Simulation summary

When SnGe₃SSe₃ (I4mm) is calculated with r2SCAN meta-GGA, the calculated band gap is 0.45 eV.
We ran WC on B2 RhFe (Pm-3m) and found that its calculated band gap is 0.00 eV.
We ran WC on Zr3NbTi2Ge4 (Amm2) (+1.6% biaxial strain in the (100) plane) and found that its calculated band gap is 0.00 eV.
When C₁₈H₁₂Br₄ (P1̄) (P = 4 GPa) is calculated with HSE06+D3(BJ), the calculated band gap is 1.80 eV.
We ran DFT-LDA on W₂TiSiC₄ (P3m1) and found that its calculated band gap is 0.00 eV.
When C₃Si₇ (Cm) is calculated with HSE06 hybrid DFT, the calculated band gap is 0.00 eV.
When Fe₇Pt (I4/mmm) is calculated with HSE06 hybrid DFT, the calculated band gap is 0.00 eV.
When W₂Si₃ (C2/m) is calculated with r2SCAN meta-GGA, the calculated band gap is 0.00 eV.